| Compound | Symmetry | Case | Theory | Remark | Result |
|---|---|---|---|---|---|
| Si | - | interstitial N atom neighboring Sn on a lattice site (N_i–Sn_Si), charge 0, spin 1/2, about Cs symmetry | DD-PBE0 on HSE06 geometries | sensitive to the k-mesh | total spin population on the N atoms 0.01 electrons; total spin population on the Si atoms 0.96 electrons; total spin population on the Sn atoms 0.04 electrons |
| Si2N2O | Cmc21 | Ti on Si's site, charge -1, spin 1/2, about C1 symmetry | HSE06 | - | total spin population on the N atoms 0.07 electrons; total spin population on the O atoms 0.02 electrons; total spin population on the Si atoms 0.04 electrons; total spin population on the Ti atoms 0.88 electrons |
| beta-Si3N4 | P63/m | interstitial N, charge 0, spin 1/2, about Cs symmetry | r²SCAN on HSE06 geometries | - | total spin population on the N atoms 0.95 electrons; total spin population on the Si atoms 0.05 electrons |
| rutile SnO2 | P42/mnm | O-site N (N_O), charge +1, spin 1, about Cs symmetry | PBEsol on HSE06 geometries | this charge is never the stable one | total spin population on the N atoms 1.46 electrons; total spin population on the O atoms 0.55 electrons; total spin population on the Sn atoms -0.01 electrons |